DFT results

When a H interstitial defect neighboring a substitutional N impurity at the O site in monoclinic HfO2 (P2_1/c, #14) (charge -1, spin 1/2, on the O site with 3 Hf at a mean 2.08 Å, about C1 symmetry, nucleus: Hf with 7 O at 2.05 to 2.26 Å, 5.71 Å from the atom with the most spin) is calculated with DD-PBE0 on HSE06 geometries (remark: this charge is never the stable one), the net spin on the atom (in its Voronoi cell) is 0.011 electrons.

We ran HSE06 (partly with r2SCAN force constants) + T-matrix and Boltzmann transport on a substitutional Mg impurity at the Ga site in β-Ga2O3 (1×10²⁰ defects per cm³ on octahedral gallium sites, each of charge -1, ignoring scattering by free electrons and holes) (remark: the same calculation in r2SCAN missed its lab check on dopants that give free carriers; the defect's scattering is probably a little low) and found that its mean phonon-defect scattering rate (1.5 THz) is 0.27 ns⁻¹, its mean phonon-defect scattering rate (2 THz) is 1.0 ns⁻¹, its mean phonon-defect scattering rate (3 THz) is 3.9 ns⁻¹, its mean phonon-defect scattering rate (4 THz) is 20 ns⁻¹ and its mean phonon-defect scattering rate (6 THz) is 66 ns⁻¹.

We ran LAK on r2SCAN geometries on a Ga atom (bonded to 4 O; 3.29 Å from the defect) at an O vacancy (charge 0; the missing O was bonded to 2 Ga and 1 Zn; nearest metals Ga at 1.4 Å, Ga at 1.6 Å, Zn at 2.2 Å, Ga at 3.3 Å and In at 3.3 Å) in amorphous InGaZnO4 of low density (5.24 g/cm³) (remark: such values missed their lab check; a learned potential made the glass) and found that its quadrupole coupling C_Q of ⁷¹Ga is -7.9 MHz.

We ran DFT-LDA on antipolar orthorhombic Pbca Hf0.5Zr0.5O2 (on a (111) polar-phase template at 0% epitaxial strain, in its own energetically favored orientation, one Hf16Zr16O64 quasirandom configuration) (remark: not checked against measurements) and found that its energy relative to the polar Pca21 film is -15.3 meV per formula unit.

We ran PBEsol on HSE06+D3(BJ) geometries on an O dangling bond (backed by one Al) (charge -1; 1.3 Å into the amorphous Al2O3 from the interface; nearest its centre are O at 0.0 Å, Al at 1.7 Å and Al at 1.9 Å) in a stack of a-Al2O3/1L-MoS2 heterostructure (remark: atoms' shifts narrowly missed their lab check; one small model of the interface) and found that its initial-state O 1s binding-energy shift caused by the defect (one atom 0.0 Å from the defect's centre) is -2.37 eV, its initial-state Al 2p binding-energy shift caused by the defect (one atom 1.7 Å from the defect's centre) is -0.95 eV, its initial-state Al 2p binding-energy shift caused by the defect (one atom 1.9 Å from the defect's centre) is -1.04 eV, its initial-state O 1s binding-energy shift caused by the defect (one atom 2.4 Å from the defect's centre) is -1.58 eV, its initial-state O 1s binding-energy shift caused by the defect (one atom 2.5 Å from the defect's centre) is -1.09 eV and its initial-state O 1s binding-energy shift caused by the defect (one atom 3.0 Å from the defect's centre) is -0.79 eV.

When an O atom (bonded to 3 In and 1 Zn; 2.76 Å from the defect) at an O vacancy holding one H (charge +1; as H on metal; the missing O was bonded to 2 In and 1 Zn; nearest metals Zn at 1.8 Å, In at 2.0 Å, In at 2.3 Å, In at 3.3 Å and Zn at 3.5 Å) in amorphous indium gallium zinc oxide with an atomic ratio of In:Ga:Zn = 2:1:3 is calculated with HSE06 on r2SCAN geometries (remark: such values missed their lab check; a learned potential made the glass; the sign means little, as η is near 1), the quadrupole coupling C_Q of ¹⁷O is -0.90 MHz.

When an ordered monolayer of the phosphonic acid C10H6F17O3P (R-PO(OH)2 → RPO3H* + H*, R = 1H,1H,2H,2H-perfluorodecyl, H* on a surface anion) on bare Cu2O(111) (1.61 molecules per nm², 1 per cell) is calculated with rev-vdW-DF2 (remark: this kind of calculation missed its lab check; a non-stoichiometric surface may be more stable; protons moved, so the layer isn't quite the equation's product; includes a rearrangement of the surface), the monolayer thickness (from the uncoated surface's top atom to the molecules', not counting H) is 8.6 Å.

When the gas-phase reaction Zr(NMe2)3 → Zr(NMe2)2 + NMe2 is calculated with a collision-limit estimate on CCSD(T)//PBE0-D3(BJ) (remark: not checked against measurements; a ground state's spin is unsure), the log10 of an upper bound on the high-pressure rate constant in s⁻¹ (200 °C) is -22.6, the log10 of an upper bound on the high-pressure rate constant in s⁻¹ (300 °C) is -15.3 and the log10 of an upper bound on the high-pressure rate constant in s⁻¹ (400 °C) is -10.2.